[r²SCAN+rVV10] a free-standing (001) film of 6 cation layers cut from tetragonal (P42/nmc) Hf0.5Zr0.5O2, indexed on a 3.6 × 3.6 × 5.2 Å cell, Hf and Zr in alternate planes, with 1 H2O taken up on each face per 26 Å² cell (remark: not checked against measurements; the film left that phase as it relaxed, and what it became depends on the search; sensitive to the arrangement of H): percent change in the distance between cation planes 1 and 2 with respect to the bulk (counting from the side with the higher vacuum level) = 1.2 %, percent change in the distance between cation planes 2 and 3 with respect to the bulk (counting from the side with the higher vacuum level) = 1.6 %, percent change in the distance between cation planes 3 and 4 with respect to the bulk (counting from the side with the higher vacuum level) = 1.4 %, percent change in the distance between cation planes 4 and 5 with respect to the bulk (counting from the side with the higher vacuum level) = 1.5 %, percent change in the distance between cation planes 5 and 6 with respect to the bulk (counting from the side with the higher vacuum level) = 1.2 %
[r²SCAN+rVV10] slab model of the antipolar orthorhombic Pbca HfO2 (211) surface (free-standing, 4 cation layers), clean slab, indexed to a 10.0 × 5.2 × 5.0 Å bulk cell (remark: this method missed its lab check): deviation of the cation interplanar spacing d_1,2 from its bulk value (planes indexed from the surface, averaged over the two film surfaces) = 0.3 %, deviation of the cation interplanar spacing d_2,3 from its bulk value (planes indexed from the surface, averaged over the two film surfaces) = 0.3 %